Computed values

We ran DD-RSH-CAM on a sodium-for-magnesium substitution (Na_Mg) in cubic ordered Mg0.75Cd0.25Te (#215) (an ordered alloy) and found that its nearest-neighbour Na–Te distance, charge state +1 is 2.83 Å and its off-centre displacement of the Na atom at charge +1 is 0.80 Å.